First-principles data

Formula & Case & Theory & Remark & Activation energy for reaction out of the adsorbed state from the Arrhenius equation at 400 °C [eV] & Decadic logarithm of the rate coefficient in s⁻¹ for reaction out of the adsorbed state at 400 °C & Base-10 logarithm of the reverse rate coefficient in s⁻¹ at 400 °C & log10 of the reactive uptake coefficient at 400 °C \\
\hline
non-crystalline SiO2 with 4.1 surface OH groups per square nanometer & reaction O-H* + MoO2Cl2 → O-MoO2Cl* + HCl at a full inhibitor layer of acetic acid (bound by AcOH + OH* → C2H3O2* + H2O; 3.4 per nm²), 1.45 nm² supercell, gas pressure 10 Pa & transition-state theory on HSE06-D3(BJ)//r²SCAN+rVV10 & not checked against measurements; one patch of a glass that a learned potential made; the slab has a lower form; with estimated vibrations & 1.48 & 2.1 & 7.6 & -9.9 \\